DFT results

Crystal	Space group	Method	ΔH$_f$ [eV/atom]
Co2NiGe6	P-3m1	LDA	-0.18